DFT results

formula & space group & case & method & remark & result \\
\hline
ordered InGa$_{0.5}$Al$_{0.5}$O$_3$ & Cm & - & DFT (PBEsol) & - & volume 12.1 A^3/atom \\
Y4MnIn & F-43m & - & DFT (PBE) & - & maximum local spin moment 2.670 μB \\
Mg$_2$TlZn & F$\bar{4}$3m & - & DFT (PBEsol) & - & electronic DOS in a window of about ±0.2 eV centered on the Fermi energy 0.440 states/eV per atom; ⟨v$_F$⟩ 12.22 10⁵ m/s \\
ordered In$_{0.5}$Sc$_{0.5}$N & P3m1 & +2% strain along [1$\bar{1}$00], no Poisson relaxation & GW (G0W0 from LDA) & - & calculated band gap E$_g$ 2.14 eV \\
BaCaFeNbO₆ & F4̄3m, #216 & keeping the SrCaFeNbO₆ lattice & DFT (PBE) & - & avg. NN distance r$_{NN}$ 2.149 angstrom; average Ba-site bond length (12 nearest neighbors) 2.816 angstrom \\
ordered W$_{0.5}$Mo$_{0.5}$SSe & P$\bar{6}$m2 & - & DFT (r2SCAN) & - & electron band mass 0.50 m_e \\
Te (tellurium) & Pmc2$_1$ & - & DFT (PBE) & - & electronic DOS in a window of about ±0.2 eV centered on the Fermi energy 0.549 states/eV per atom; ⟨v$_F$⟩ 11.12 10⁵ m/s \\
ordered GaAs$_{0.75}$P$_{0.25}$ & Cm & - & DFT (PBEsol) & - & volume 22.0 A^3/atom \\
CdLaO$_4$Sc & I4mm & - & DFT (PBEsol) & - & harmonic mean of the directional hole effective masses 1.136 m_e \\
ordered Zr$_{0.75}$Ti$_{0.25}$O$_2$ & C222 & (100)-plane biaxial strain: -1.5% & DFT (PBE) & doubtful: it includes the strain energy of another functional's geometry & strain energy 6.657 meV/atom \\
CCaFKO$_3$ & P$\bar{6}$m2 & (0001)-plane biaxial strain: -1% & revTPSS & - & electron band mass 0.61 m_e \\
IScSe$_2$Sn & I$\bar{4}$m2 & +2% [001] uniaxial strain & revPBE & - & volume 35.6 A^3/atom \\